Hf3Ti2Al4 in C2/m; r2SCAN meta-GGA; electronic density of states N(EF) with SO coupling: 0.61 per eV per atom; cohesive energy per atom with spin-orbit coupling (SOC): 4.98 eV atom⁻¹
Ba3Pt4Zn7 in C2/m, monoclinic; r2SCAN meta-GGA; electronic density of states N(EF) with SO coupling: 0.41 per eV per atom
PdAuZn4 in C2/m; r2SCAN meta-GGA; electronic density of states N(EF) with SO coupling: 0.26 per eV per atom
Bi2Sb3Sc6Te in C2/m, monoclinic; r2SCAN+rVV10; electronic density of states N(EF) with SO coupling: 0.25 per eV per atom
AlPd8Ta2 in Immm, orthorhombic; r2SCAN meta-GGA; electronic density of states N(EF) with SO coupling: 0.35 per eV per atom
Bi3C2Y6 in I4/mmm, tetragonal; r2SCAN+rVV10; electronic density of states N(EF) with SO coupling: 0.31 per eV per atom
Ta5VW6 in Immm; r2SCAN meta-GGA; electronic density of states N(EF) with SO coupling: 0.80 per eV per atom; cohesive energy per atom with spin-orbit coupling (SOC): 7.38 eV atom⁻¹
BiSnTi in Fddd, orthorhombic; r2SCAN meta-GGA; electronic density of states N(EF) with SO coupling: 0.55 per eV per atom
BaRhBiAs in P4/nmm; r2SCAN+rVV10; electronic density of states N(EF) with SO coupling: 0.76 per eV per atom
NbNi2SeTe2 in P2_1/m, monoclinic; r2SCAN+rVV10; electronic density of states N(EF) with SO coupling: 0.43 per eV per atom
S2SnV in R-3m, rhombohedral; r2SCAN meta-GGA; electronic density of states N(EF) with SO coupling: 0.49 per eV per atom
HfIn2S3 in P2_1/m, monoclinic; r2SCAN+rVV10; electronic density of states N(EF) with SO coupling: 0.02 per eV per atom
Co4Hf5Mn in P4/mmm, tetragonal; r2SCAN meta-GGA; electronic density of states N(EF) with SO coupling: 0.45 per eV per atom; cohesive energy per atom with spin-orbit coupling (SOC): 5.53 eV atom⁻¹
Al4AuBa2In3 in P-4m2, tetragonal; r2SCAN meta-GGA; electronic density of states N(EF) with SO coupling: 0.33 per eV per atom
Au2Cu6Mn in C2/m, monoclinic; r2SCAN meta-GGA; electronic density of states N(EF) with SO coupling: 0.33 per eV per atom
Au5Ca2Si2 in P4/mmm, tetragonal; r2SCAN meta-GGA; electronic density of states N(EF) with SO coupling: 0.30 per eV per atom
CrCo2Ir in P4/mmm; r2SCAN meta-GGA; electronic density of states N(EF) with SO coupling: 0.69 per eV per atom; cohesive energy per atom with spin-orbit coupling (SOC): 4.82 eV atom⁻¹
L21 AlRu2Ta; r2SCAN meta-GGA; electronic density of states N(EF) with SO coupling: 0.01 per eV per atom; cohesive energy per atom with spin-orbit coupling (SOC): 6.66 eV atom⁻¹
InSe2Ta in P-6m2, hexagonal; r2SCAN meta-GGA; electronic density of states N(EF) with SO coupling: 0.37 per eV per atom
RhSc6Sn2 in P-62m, hexagonal; r2SCAN meta-GGA; electronic density of states N(EF) with SO coupling: 0.65 per eV per atom
Ba2S2Se2U in I4/mmm, tetragonal; r2SCAN+rVV10; electronic density of states N(EF) with SO coupling: 0.56 per eV per atom
BaPt6Ga4 in P-6m2; r2SCAN meta-GGA; electronic density of states N(EF) with SO coupling: 0.43 per eV per atom
NaTa2Te4 in C2/m, monoclinic; r2SCAN+rVV10; electronic density of states N(EF) with SO coupling: 0.36 per eV per atom
NbWB2 in Amm2; r2SCAN meta-GGA; electronic density of states N(EF) with SO coupling: 0.36 per eV per atom; cohesive energy per atom with spin-orbit coupling (SOC): 7.21 eV atom⁻¹
MgPt6Y in P4/mmm, tetragonal; r2SCAN meta-GGA; electronic density of states N(EF) with SO coupling: 0.80 per eV per atom; cohesive energy per atom with spin-orbit coupling (SOC): 5.38 eV atom⁻¹
Au2Ca6Sn7 in C2/m, monoclinic; r2SCAN meta-GGA; electronic density of states N(EF) with SO coupling: 0.27 per eV per atom
HfPd8 in I4/mmm, tetragonal; r2SCAN meta-GGA; electronic density of states N(EF) with SO coupling: 0.81 per eV per atom
RhIr2Zn in C2/m; r2SCAN meta-GGA; electronic density of states N(EF) with SO coupling: 0.92 per eV per atom; cohesive energy per atom with spin-orbit coupling (SOC): 5.02 eV atom⁻¹
AgAu6Ba2Bi in C2/m, monoclinic; r2SCAN meta-GGA; electronic density of states N(EF) with SO coupling: 0.32 per eV per atom
Cs3Np3S8Sn in R-3m, rhombohedral; r2SCAN+rVV10; electronic density of states N(EF) with SO coupling: 0.41 per eV per atom
NbSn2Ti5 in I4/mmm, tetragonal; r2SCAN meta-GGA; electronic density of states N(EF) with SO coupling: 0.76 per eV per atom
Al3Pt2Rh in P4/mmm, tetragonal; r2SCAN meta-GGA; electronic density of states N(EF) with SO coupling: 0.34 per eV per atom; cohesive energy per atom with spin-orbit coupling (SOC): 5.40 eV atom⁻¹